the reaction Ru(CH2CHCHCH2)(PhEt)* + O* → Ru(CH2CHCHCH)(PhEt)* + OH* on Ru(10-15) (PhEt: ethylbenzene) was studied in harmonic transition-state theory on rev-vdW-DF2 (remark: this method missed its lab check on barriers; an adsorbate's ring lies on the surface, and has nearly left its metal; a lower path, on which other bonds change too, may exist; a much lower path may exist; further bonds break past the saddle), where its log10 k_b (s⁻¹ per site, unit coverages) at 300 °C equals -14.6. XeF2 on the GaN(0001) surface with 3/4 ML NH2 and 1/4 ML NH3 on the top Ga atoms (molecular adsorbate, areal density 0.95 nm⁻²) was studied in HSE06-D3//r2SCAN+rVV10 (remark: not checked against measurements; the slab has an unscreened polarization field; at best metastable, as a reacted form is lower in r2SCAN+rVV10), where its adsorption energy E_ads (negative = exothermic) equals -0.32 eV. An O atom (neighbours Ga at 1.85 Å (which has 4 O), In at 2.10 Å (5 O), In at 2.18 Å (6 O); 3.98 Å from the defect) at an O vacancy (charge +2; the missing O was bonded to 3 Ga; nearest metals Ga at 2.0 Å, Ga at 2.2 Å, Ga at 2.3 Å, Ga at 3.2 Å and In at 3.5 Å) in a-InGaO (In:Ga = 1:1) (convolved with a 1 eV broadening function, energies calibrated on the observed peak of ZnO) was studied in r2SCAN with a full core hole (remark: not checked against measurements; a learned potential made the glass), where its cross section at the 1st of 3 maxima in the O K-edge NEXAFS spectrum equals 0.96 Mb, its peak absorption cross section at the oxygen K edge (2nd peak out of 3) equals 0.88 Mb and its O K-edge absorption cross section at the 3rd of 3 peaks equals 0.45 Mb. The etch step (*N)(*O)2Si(NH2) + H2O(g) → (*N)(*O)2Si(OH) + NH3(g) (H2O replacing NH2) on amorphous Si2N2O terminated with 1.7 NH2, 3.4 OH and 3.4 NH groups per nm² (Si site, starting coordination 2 O (1.63, 1.64 Å) + 2 N (1.71, 1.72 Å), rupture of the 1.71 Å bond, lateral cell area 1.18 nm²) was studied in rev-vdW-DF2//r2SCAN+rVV10 (remark: not checked against measurements; its edge-sharing tetrahedra may be unusually reactive; one patch of a glass that a learned potential made; one site of one small amorphous model; the surface is metastable, as it has a lower form), where its reaction energy from separated reactants to separated products equals -0.34 eV, its reaction energy ΔE_r (free reactants to adsorbed products, desorption excluded) equals -0.87 eV and its energy required to desorb the volatile reaction product equals 0.54 eV. Within TASK on r2SCAN+rVV10 geometries, γ-InSe (R3m) doped with Ge on 3.12% of the In sites (5.3×10²⁰ cm⁻³) (no SOC, bulk layered, periodic neutral dopants at the undoped r2SCAN+rVV10 lattice constants, 3m site beside 3 Se and 1 In, upper half of the layer in z) (remark: not checked against measurements; another form is close in energy, and other methods may prefer it; the conduction band edge is ill-defined) is found to have a change in energy on doping of the lowest component of the split majority-spin conduction band edge of -0.564 eV, a spectral weight of the lowest majority-spin level of the split conduction band minimum of 35 %, a doping-induced conduction band edge shift ΔE_c for the second split level from the bottom (majority spin) of 0.179 eV and a spectral weight of the second-lowest level into which the conduction band edge splits, majority spin of 62 %. Within PBEsol, an isolated Ag atom adsorbed at the B-type ledge of Pd(111) (triangular microfacet geometry) (remark: the same calculation in r2SCAN+rVV10 missed its lab check on metal adatoms; the program warned about an electronic state) is found to have an adsorption energy at the step foot, relative to the free atom (negative = bound) of -3.279 eV. A Be_C center in Ti2CN (space group I4_1/amd, No. 141) (ordered alloy) was studied in r²SCAN (remark: not checked against measurements), where its Be impurity formation energy, referenced to bulk Be and diamond equals 3.44 eV. the surface reaction SiI2_ads → SiI_ads + I_ads on Ti5Si3(0001), Si/Ti termination was studied in harmonic transition-state theory on r2SCAN+rVV10//rev-vdW-DF2 (remark: the same calculation in rev-vdW-DF2 missed its lab check on barriers; run without spin, with rev-vdW-DF2's change with spin added; the program warned about an electronic state; further bonds break past the saddle), where its log10 of the forward rate constant in s⁻¹ at 200 °C equals 1.2, its log10 of the forward rate constant in s⁻¹ at 300 °C equals 3.2, its log10 of the forward rate constant in s⁻¹ at 400 °C equals 4.6, its log10 k_b (s⁻¹ per site, unit coverages) at 300 °C equals -5.8 and its log10 of the reactive sticking coefficient at 300 °C equals 0.0. Within LAK with a full core hole on r2SCAN geometries, an O atom (neighbours Zn at 1.92 Å (which has 4 O), Zn at 2.07 Å (5 O), In at 2.08 Å (5 O)) in a-InZnO (In:Zn = 5:1) (non-defective cell, melt-quench realization 7, spectrum broadened by 1 eV, photon energies calibrated using the experimental ZnO peak) (remark: such values missed their lab check; a learned potential made the glass) is found to have an oxygen K-edge XAS onset (0.25 Mb cross-section threshold) of 531.23 eV, an intensity-weighted mean energy of the O K-edge absorption (528–548 eV) of 538.11 eV, an E_peak (O K-edge XAS, peak 1 of 2) of 534.5 eV and an energy of the 2nd of 2 maxima in the oxygen K-edge X-ray absorption spectrum of 540.2 eV. The reaction Sn(OCH3)3* + F* + CH3OH(g) → Sn(OCH3)4* + HF(g) at a top Sn atom (originally bonded to 5 O and 1 F) on fluorinated (110) face of rutile-phase SnO2 carrying 9.3 fluorine atoms per square nanometer (surface area of 1.29 nm² per cell) was studied in rev-vdW-DF2//r2SCAN+rVV10 (remark: not checked against measurements; a state may be metastable; sensitive to the slab's thickness), where its ligand uptake energy (negative = exothermic) equals 0.16 eV. Within ωB97X-D3(BJ), the transition state of the gas-phase silylation Rh(acac)(cod) + SiHCl3 → Rh(SiCl3)(cod) + Hacac (singlet path, step 1 of 2; Hacac: acetylacetone (enol), acac: acetylacetonate, cod: 1,5-cyclooctadiene) is found to have a distance between the Rh and O atoms whose bond is broken in the reaction of 2.03 angstrom, a Mayer bond order of the Rh–O bond broken in the reaction of 0.73, a distance between the H and Si atoms whose bond is broken in the reaction of 1.50 angstrom, a Mayer bond order of the H–Si bond broken in the reaction of 0.74, a rhodium–silicon distance for the bond that the reaction forms of 2.79 angstrom and a MBO(Rh–Si) for the bond formed during the reaction of 0.27. an O vacancy near the interface of amorphous HfO2 on amorphous SiO2 (model 2) (1.2 Å into the amorphous SiO2 from interface 1, total charge 0, reaction: Si-Si + H2O → Si-OH + H-Si) was studied in r2SCAN+rVV10 (remark: one path at one site in one model; not checked against measurements), where its energy of the reaction-path starting point relative to the neutral site and H2O at infinite separation equals -0.54 eV, its relative energy of the transition state (zero: separated neutral site and H2O gas molecule) equals 1.45 eV and its final-state energy relative to the isolated neutral site and gas-phase H2O equals -0.86 eV.